Computed values

r²SCAN gives Ti2CaBaO6 (space group Pmm2) (on the lattice of BaSrTi2O6) a lowest q = 0 optical phonon frequency ν_opt (minus sign if imaginary) of -62.06 cm^-1.
SevenNet-l3i5 (machine-learned potential) gives Y4PdGa3 (space group Imm2) a lowest q = 0 optical phonon frequency ν_opt (minus sign if imaginary) of 47.02 cm^-1.
PET-OMat-S (machine-learned potential) gives InNi2 (space group Cmcm) a lowest q = 0 optical phonon frequency ν_opt (minus sign if imaginary) of 92.98 cm^-1.
PBEsol gives KCsGe2P2 (space group P3m1) a lowest q = 0 optical phonon frequency ν_opt (minus sign if imaginary) of 50.48 cm^-1, a strong-absorption edge at α = 10 × 10⁴ cm⁻¹ of 1.766 eV, a power reflection coefficient at 589 nm of 36.31 %, a refractive index at 589 nm of 3.854, an extinction coefficient at 589 nm of 0.801 and a refractive index at 193 nm of 1.258.
r2SCAN+D3(BJ) predicts that C7H7N5O2S (space group P-1) (at 3 GPa) has a lowest q = 0 optical phonon frequency ν_opt (minus sign if imaginary) of 63.13 cm^-1.
PBEsol predicts that AlRh2Ta (space group P4/mmm) has a lowest q = 0 optical phonon frequency ν_opt (minus sign if imaginary) of 133.8 cm^-1.
r²SCAN predicts that Zn4RbAs3 (space group P4/mmm) (+1% biaxial strain in the (001) plane) (remark: doubtful: differences from other cells or methods may come from unequal k-meshes, smearings or other settings) has a lowest q = 0 optical phonon frequency ν_opt (minus sign if imaginary) of -83.60 cm^-1.
PET-OMat-S (machine-learned potential) predicts that Al3NP2 (space group P3m1) has a lowest q = 0 optical phonon frequency ν_opt (minus sign if imaginary) of 90.01 cm^-1.
optB86b-vdW gives PdLuLiGe (space group F-43m) a lowest q = 0 optical phonon frequency ν_opt (minus sign if imaginary) of 143.9 cm^-1.
BEEF-vdW predicts that WZrCaO6 (space group P312) has a lowest q = 0 optical phonon frequency ν_opt (minus sign if imaginary) of -34.33 cm^-1.
SevenNet-0 (machine-learned potential) predicts that CuGdO3 (space group R-3c) has a lowest q = 0 optical phonon frequency ν_opt (minus sign if imaginary) of -44.24 cm^-1.
SevenNet-l3i5 (machine-learned potential) gives Ag5Ni (space group Cmmm) a lowest q = 0 optical phonon frequency ν_opt (minus sign if imaginary) of 92.83 cm^-1.
PET-OMat-S (machine-learned potential) gives Mn2Au4Ag3 (space group C2/m) a lowest q = 0 optical phonon frequency ν_opt (minus sign if imaginary) of 50.68 cm^-1.
PBEsol gives ZnLaPS (space group R-3m) a lowest q = 0 optical phonon frequency ν_opt (minus sign if imaginary) of 56.96 cm^-1.
SevenNet-0 (machine-learned potential) predicts that AlCo2Ta2P (space group I-42d) has a lowest q = 0 optical phonon frequency ν_opt (minus sign if imaginary) of 41.34 cm^-1.
MACE-MPA-0+D3(BJ) (machine-learned potential) predicts that C22H19NOSe (space group P1) (at 1 GPa) has a lowest q = 0 optical phonon frequency ν_opt (minus sign if imaginary) of 43.32 cm^-1.
PET-MAD-S 1.6 (machine-learned potential) predicts that Sr5Ag (space group P4/mmm) has a lowest q = 0 optical phonon frequency ν_opt (minus sign if imaginary) of 34.24 cm^-1.
PET-OMAD-S (machine-learned potential) predicts that Bi4In2Ba3 (space group C2/m) has a lowest q = 0 optical phonon frequency ν_opt (minus sign if imaginary) of 22.29 cm^-1.
PET-OMAD-S (machine-learned potential) predicts that In2CdCs4Cl12 (space group R-3m) has a lowest q = 0 optical phonon frequency ν_opt (minus sign if imaginary) of 30.35 cm^-1.
AM05 predicts that CuAg5 (space group P4/mmm) has a lowest q = 0 optical phonon frequency ν_opt (minus sign if imaginary) of 68.46 cm^-1.
PBEsol predicts that Ga2NbHf2 (space group P4/mbm) has a lowest q = 0 optical phonon frequency ν_opt (minus sign if imaginary) of 73.40 cm^-1.
EAM (force field) gives Pt3Co4Fe3 (space group P3m1) a lowest q = 0 optical phonon frequency ν_opt (minus sign if imaginary) of 28.88 cm^-1.
PBEsol predicts that SnSi3O8 (space group C2) (+4.5% biaxial strain in the (001) plane, other dimensions held) (remark: doubtful: the cells may differ in a second way, such as a distortion that only some of them made, so their differences needn't come from the stated change) has a lowest q = 0 optical phonon frequency ν_opt (minus sign if imaginary) of 36.71 cm^-1.
PET-MAD-S 1.6 (machine-learned potential) gives SnCu2S3 (space group P-3m1) a lowest q = 0 optical phonon frequency ν_opt (minus sign if imaginary) of -67.23 cm^-1.
PBEsol gives LiCsGeF6 (space group P312) a lowest q = 0 optical phonon frequency ν_opt (minus sign if imaginary) of 51.54 cm^-1, a mean clamped-ion dielectric constant of 2.009, an orientationally averaged refractive index in the long-wavelength limit of 1.417 and an extraordinary minus ordinary refractive index of 0.012.
PBEsol predicts that AlPtLa (space group C2/m) has a lowest q = 0 optical phonon frequency ν_opt (minus sign if imaginary) of 69.79 cm^-1.
PBEsol gives Cu2HgIn2Se5 (space group Cm) a lowest q = 0 optical phonon frequency ν_opt (minus sign if imaginary) of 25.88 cm^-1.
PET-MAD-S 1.6 (machine-learned potential) gives Al6ScY (space group P4/mmm) a lowest q = 0 optical phonon frequency ν_opt (minus sign if imaginary) of 148.1 cm^-1.
PBEsol predicts that RbClF (space group I4/mmm) has a lowest q = 0 optical phonon frequency ν_opt (minus sign if imaginary) of 45.44 cm^-1, a mean clamped-ion dielectric constant of 2.679, an orientationally averaged refractive index in the long-wavelength limit of 1.637 and an extraordinary minus ordinary refractive index of 0.449.
PET-OMat-S (machine-learned potential) predicts that Ir2Co7Ni (space group P3m1) has a lowest q = 0 optical phonon frequency ν_opt (minus sign if imaginary) of 41.14 cm^-1.
PBEsol predicts that Sn2Co2Ca (space group I4/mmm) has a lowest q = 0 optical phonon frequency ν_opt (minus sign if imaginary) of 82.54 cm^-1.
SevenNet-0 (machine-learned potential) gives SnAlBa2P (space group P2_1/m) a lowest q = 0 optical phonon frequency ν_opt (minus sign if imaginary) of 41.68 cm^-1.